DFT results

Crystal, Space group, Theory, Result, expt.
La2TeF4, R-3m, r2SCAN+U, formation enthalpy -3.92 eV/atom, -
ordered Hf0.5Ti0.5NiIr2, I4/mmm, r²SCAN, total magnetic moment per atom 0.00 μB per atom, -
inverse spinel NiFe2O4, Imma, PBE+U, maximum magnetic moment on an individual atom 3.86 μB; magnetisation μ_0M 0.31 T; energy of the lowest non-ferromagnetic order relative to the ferromagnetic state -236 meV per magnetic atom, "NiFe2O4 (inverse spinel, Fd-3m): ordered moment 4.86 μB (for Fe, tetrahedral A site, neutron diffraction); NiFe2O4 (spinel, Fd-3m): saturation magnetisation 0.34 T (saturation)"
ordered NaCuSe0.75S0.25, P4mm, r²SCAN, electronic contribution to the dielectric constant from r2SCAN 6.81, -
Fe3VO6, P1, r2SCAN+U, computed E_g (direct) 1.15 eV, -
AuCrO2, R-3m, r2SCAN+U, theoretical density 9.67 g/cm^3; energy above the lowest-energy combination of other phases -19 meV/atom, -
Ta2WIr3Ge3, Imm2, GGA-PBE, computed energy gap 0.00 eV, -
Fe3V5O12, P1, r2SCAN+U, V/N 10.1 A^3/atom, -
Th6Mn23-type Zr6Fe23, Fm-3m, r²SCAN, computed energy gap 0.00 eV, -
TlRhSnBr6, R3, vdW-DF-cx, computed energy gap 1.07 eV, -
CsH3, R3m, r2SCAN+rVV10, formation enthalpy -0.12 eV/atom, -
GaS, C2/m, r2SCAN+D4, theoretical density 3.87 g/cm^3; energy above the lowest-energy combination of other phases 35 meV/atom, "GaS (P63/mmc): density 3910 kg/m³, or 3.91 g/cm³"